Computed values

Na adatom on a free-standing 1H-WS2 monolayer with a V_S2 column vacancy (top and bottom S of the same column missing), where the adatom comes to rest / r2SCAN+rVV10 / Bader charge of Na: 0.89 e / local magnetic moment on the Na atom from Hirshfeld partitioning: 0.01 Bohr magnetons / total spin moment of the cell: 1 Bohr magnetons / shortest Na–W distance d_min: 3.30 angstrom
single Na atom on a suspended 1T-PtSe2 monolayer containing a single Pt vacancy, adsorption geometry, approach from the underside / r2SCAN+rVV10 / Bader charge of Na: 0.88 e / local magnetic moment on the Na atom from Hirshfeld partitioning: 0.00 Bohr magnetons / total spin moment of the cell: 1 Bohr magnetons / shortest Na–Pt distance d_min: 2.95 angstrom
h-BN monolayer, free-standing, with a 21.8° tilt grain boundary of 5- and 7-membered rings with like-atom N-N bonds, and one Na atom, relaxed adsorption geometry, approach from above / r2SCAN+rVV10 / Bader charge of Na: 0.14 e / local magnetic moment on the Na atom from Hirshfeld partitioning: 0.79 Bohr magnetons / total spin moment of the cell: 1 Bohr magnetons / shortest Na–N distance d_min: 3.54 angstrom / shortest Na–B distance d_min: 3.84 angstrom
Na_Ta substitutional defect in amorphous Ru50Ta50, mean across local environments, one per site / r²SCAN (remark: a learned potential made the glass) / Bader charge of Na: 0.73 e / Bader volume of Na: 6.8 Å3 / μ(Na): 0.0 Bohr magnetons / first-neighbour distance of the Na atom: 2.68 angstrom
single Na atom on free-standing graphene with a six-atom vacancy (one ring removed) whose 6 edge atoms are substituted by O, where the adatom comes to rest / r2SCAN+rVV10 / Bader charge of Na: 0.95 e / shortest Na–O distance d_min: 2.63 angstrom
one Na adatom on free-standing monolayer 1H-MoS2 with three vacant S columns around one ring, where the adatom comes to rest / r2SCAN+rVV10 / Bader charge of Na: 0.88 e / local magnetic moment on the Na atom from Hirshfeld partitioning: 0.00 Bohr magnetons / total spin moment of the cell: 1 Bohr magnetons / shortest Na–Mo distance d_min: 3.19 angstrom